First-principles data

r2SCANh run on Rb31RaAcTi7O32 (P1) finished: formation energy per atom = -2.19 eV atom⁻¹
r2SCAN+rVV10 run on Li2MgSiTe2Se2 (C2) finished: formation energy per atom = -0.91 eV atom⁻¹
r²SCAN run on YRh2Si (P63/mmc), slab: large finished: r²SCAN adsorption energy of H₂O = -1.10 eV, r²SCAN adsorption energy of NH₃ = -1.13 eV, E_ads(H₂O) − E_ads(NH₃) (r2SCAN) = 0.030 eV
r2SCAN+rVV10 run on (110) GeSi₃C₄ surface (I-42m, No. 121) finished: E_surf = 3.32 J/m^2
r²SCAN run on zirconium nickel silicide (ZrNi₄Si₂) (P4₂/mnm, No. 136), (210) face, nonmagnetic calculation finished: electron work function = 4.24 eV
r²SCAN run on NbPtAl intermetallic (Cmcm, No. 63) finished: shear modulus G = 114 GPa, Young's modulus E = 290 GPa
r²SCAN run on titanium tantalum gold nitride (TiTaAuN) (P6₃mc, No. 186) finished: V/N = 13.8 Å^3/atom
HSEsol run on lead titanium oxide (PbTi₂O₆) (P-31m, No. 162) finished: calculated direct gap Eg^dir = 3.06 eV, calculated band gap with SOC = 2.65 eV, volumetric mass density = 6.68 g/cm^3
r²SCAN run on strontium iridium oxide (Sr₃IrO₆) (P-31c, No. 163) finished: formation energy per atom = -2.27 eV atom⁻¹
r²SCAN run on Ta₄Ti₉LiNS₂₅ (P3, No. 143) finished: K0 = 33 GPa
band alignment (HSE06, as a correction to r2SCAN+rVV10) run on potassium terbium iodide (KTb₂I₇) (C2/m, No. 12), (11-1) face, against: Si (remark: about 0.8 eV less on a face of like energy; 4f levels left out) finished: HSE06 hole injection barrier from silicon at the most stable surface = 0.64 eV, minimum band offset relative to silicon (HSE06) = 0.64 eV
r²SCAN run on Zn2Sn2As3N (C2) finished: ΔE for the lowest-energy site swap of two unlike atoms = 0.68 eV